Calculations on atomic Cl on Rh(100) with optB88-vdW//rev-vdW-DF2 (remark: the same calculation in rev-vdW-DF2 missed its lab check) yield an adsorption energy (negative if bound) of -3.75 eV and a formation energy (against HCl(g) and H2(g)) of -1.55 eV.

With RPBE//rev-vdW-DF2, we obtain for the BH₃ adsorbate on Ru(101̄5) precovered with acetylacetonate (acac) at an areal density of 1.8 nm⁻² (1.69 nm² cell, acac: acetylacetonate) (remark: the same calculation in rev-vdW-DF2 missed its lab check on clean surfaces) an adsorption energy (negative if bound) of -2.33 eV.